Calculated properties

formula	space group	case	functional	rigid separation energy (at a rigid opening of 0.25 Å) [J/m²]	rigid separation energy (at a rigid opening of 0.45 Å) [J/m²]	rigid separation energy (at a rigid opening of 0.5 Å) [J/m²]	rigid separation energy (at a rigid opening of 0.65 Å) [J/m²]	rigid separation energy (at a rigid opening of 0.9 Å) [J/m²]	rigid separation energy (at a rigid opening of 1.4 Å) [J/m²]
Cu	Fm-3m	cleavage through a sheet of Hf on Cu sites in the (111) plane, 4.52 Hf per nm² or 1 per 4 primitive cells of the plane, neutral cell, cut between atomic planes 2.06 Å apart	r2SCAN	0.259	0.647	0.751	1.058	1.525	2.197